Computed values

| compound | symmetry | case | theory | remark | result |
|---|---|---|---|---|---|
| intermetallic Mn5FeNi4 | P4/m | neutral Fe-on-Mn antisite defect (8-fold site), simulation box of 30 atoms | r2SCAN+rVV10 | doubtful: the cells may differ in a second way, such as a distortion that only some of them made, so their differences needn't come from the stated change | density of states within about 0.4 eV of the Fermi level 0.478 states/eV per atom; spin polarisation near the Fermi level -32.87 % |
| Ru2B3 | P63/mmc | Ga substituting for Ru, 25% Ga | revTPSS | - | density of states within about 0.4 eV of the Fermi level 0.443 states/eV per atom |
| Sr2RuGa | R3m | neutral Sr vacancy (site 1 of 2), 28-atom cell | DFT-PBEsol | - | density of states within about 0.4 eV of the Fermi level 0.669 states/eV per atom |
| TiIrSi (titanium iridium silicide) | Pnma | Au-on-Ir substitution, 1 out of 8 | r2SCAN+SOC | - | density of states within about 0.4 eV of the Fermi level 0.601 states/eV per atom |
| Cd2OTe | I-42d | - | DFT-PBEsol | - | density of states within about 0.4 eV of the Fermi level 0.209 states/eV per atom |
| CoCu2 | I4/mmm | Fe substituting for Cu, 5.56% Fe | DFT-PBEsol | - | density of states within about 0.4 eV of the Fermi level 0.860 states/eV per atom; spin polarisation near the Fermi level -59.88 %; net spin moment of the cell 16.5 μB; largest spin moment on one atom 2.544 μB |
| Ti3NbC2N2 | R3m | Si-on-C substitution (next to 6 Ti), 1 out of 8 | DFT-HSE06 | - | density of states within about 0.4 eV of the Fermi level 0.275 states/eV per atom |
| Ti2Ir2NiCuGa2 | P-4m2 | - | DFT-PBEsol | - | density of states within about 0.4 eV of the Fermi level 0.721 states/eV per atom |
| Pt2Se3Te | P2/m | Bi-on-Te substitution, 1 out of 4 | DFT-HSE06 | - | density of states within about 0.4 eV of the Fermi level 0.152 states/eV per atom |
| TaTi3C4 | Pm-3m | Ge substituting for C (next to 2 Ta and 4 Ti), 1 in 16 | DFT-HSE06 | - | density of states within about 0.4 eV of the Fermi level 0.206 states/eV per atom |
| LaPdP (lanthanum palladium phosphide) | P63/mmc | Ca-on-La substitution, 1 out of 8 | rev-vdW-DF2 | doubtful | density of states within about 0.4 eV of the Fermi level 0.235 states/eV per atom |
| OsTlOCl4 | - | As-on-O substitution in a sheet, 1 out of 4 | DFT-HSE06 | - | density of states within about 0.4 eV of the Fermi level 0.320 states/eV per atom |
| HfRe3S4Te4 | R3m | - | DFT-HSE06 | - | density of states within about 0.4 eV of the Fermi level 0.314 states/eV per atom |
| Cu7Al | Fm-3m | neutral Cu vacancy (next to 12 Cu), 32-atom cell | r2SCAN+D3(BJ) | - | density of states within about 0.4 eV of the Fermi level 0.279 states/eV per atom |
| Hf2VAuC | P4/mmm | neutral V vacancy, 30-atom cell | DFT-r2SCAN | - | density of states within about 0.4 eV of the Fermi level 0.500 states/eV per atom; spin polarisation near the Fermi level -3.27 %; net spin moment of the cell 7.327 μB; largest spin moment on one atom 1.599 μB |
| TaRu3Si2 (tantalum ruthenium silicide) | P4/mmm | neutral C in an interstitial position, simulation box of 24 atoms | WC | - | density of states within about 0.4 eV of the Fermi level 0.373 states/eV per atom |
| intermetallic Nb3V8Ru | R3m | Ta-on-Nb substitution (next to 3 Nb, 1 Ru and 12 V), Ta doping level: 16.7% | r2SCAN+SOC | - | density of states within about 0.4 eV of the Fermi level 0.783 states/eV per atom |
| Ba3Au2Zn2P4 (barium gold zinc phosphide) | P-3m1 | - | OFR2 | - | density of states within about 0.4 eV of the Fermi level 0.170 states/eV per atom |
| Yb2SnGe2 (ytterbium tin germanide) | P4/mbm | neutral Ge-on-Sn antisite defect, simulation box of 30 atoms | HISS | doubtful | density of states within about 0.4 eV of the Fermi level 0.319 states/eV per atom |
| Hf4SSe5Te2 | P3m1 | neutral Te-on-Se antisite (site 2 of 5), 36-atom cell | r2SCAN+D3(BJ) | - | density of states within about 0.4 eV of the Fermi level 0.184 states/eV per atom |
| BaCuO2 (barium cuprate) | P3121 | - | DFT-r2SCAN | - | density of states within about 0.4 eV of the Fermi level 0.520 states/eV per atom |
| Mg8LaSb6 (magnesium lanthanum antimonide) | R-3 | - | r2SCAN+SOC | - | density of states within about 0.4 eV of the Fermi level 0.210 states/eV per atom |
| Pt2AgS4 (platinum silver sulfide) | I41/amd | Br-on-S substitution, 1 out of 16 | HSE12s | - | density of states within about 0.4 eV of the Fermi level 0.286 states/eV per atom |
| Ni3C (nickel carbide) | R-3c | Cl-on-C substitution, 1 out of 8 | DFT-PBEsol | doubtful: the average over energy may be far from the value at the Fermi level itself, and can even change the other way | density of states within about 0.4 eV of the Fermi level 0.636 states/eV per atom |